Calculated properties

When Ca9Pd (No. 164) is calculated with DFT (r2SCAN), the minimum principal-axis plasma energy ħω_p,min is 2.24 eV, the intermediate principal plasma energy normalized to the largest is 1, the flat-surface solar absorptance is 33 %, the visible light transmittance of a film 10 nm thick is 56 %, the plasmonic quality factor −ε_1/ε_2 at 633 nm is 1.13 and the reflectivity at 633 nm is 67 %.
When Zn2SnGeN4 (No. 115) (temperature: 300, grain: 20) is calculated with Boltzmann equation in PET-MAD, on a structure that the potential relaxed and DFT didn't, the coherence (tunnelling) conductivity normalised to total κ_L at room temperature (BTE, MLIP force constants) is 0.20 %, the 4ph share of the total scattering rate of heat-carrying phonons at room temperature (phonon BTE with an ML potential) is 3.8 %, the phonon mean free path at 50% cumulative lattice thermal conductivity at room temperature (BTE, machine-learning potential) is 160.3 nm, the phonon thermal conductivity along a at room temperature from the BTE with MLIP force constants is 58.95 W/mK, the κ_L along b at room temperature (BTE, MLIP) is 58.95 W/mK and the c-axis lattice thermal conductivity at room temperature from the Boltzmann transport equation with a machine-learned potential is 43.15 W/mK.
When Tl2Pd3PtTe6 (No. 164) is calculated with r2SCAN+rVV10, the modulus of elasticity in shear is 19 GPa and the modulus of elasticity in tension is 49 GPa.
When Na9Sr(CN2)5(N3) (No. 123) is calculated with DFT (r2SCAN) (remark: without LO-TO splitting), the highest phonon wavenumber at q = 0 (without LO–TO splitting) is 2151 cm⁻¹.
When pyrochlore TlTaO3 is calculated with hybrid DFT (HSE06), the calculated E_g^dir is 1.99 eV.
When LiInSnGeN4 (Pc) is calculated with r2SCANh, the enthalpy of formation is -0.25 eV atom⁻¹.
When PbC2NH8I2Br (No. 1) is calculated with optB86b-vdW, the magnetization M is 0.00 μ_B/atom.
When the (11-20) surface of K3NaBe2F8 (P-3m1) is calculated with DFT (r2SCAN), the surface formation energy is 0.41 J/m^2.
We ran r2SCAN+rVV10 on NaInSb2 (No. 29) and found that its volumetric mass density is 5.01 g/cm^3, its E_hull (compound itself excluded from the hull) is 32 meV/atom and its E_coh is 2.63 eV atom⁻¹.
When InS (indium monosulfide) (No. 160) is calculated with DFT (r2SCAN), the enthalpy of formation is -0.71 eV atom⁻¹. In experiments on InS (Pnnm), the formation enthalpy is -138.1 kJ/mol, or -0.7157 eV/atom (298.15 K).
We ran DFT (r2SCAN) on ScAl4C4 (No. 164) and found that its volume is 11.7 Å3/atom.
When Na3Cu3SeS2 (No. 63) is calculated with r2SCAN+rVV10, the magnetization M is 0.00 μ_B/atom.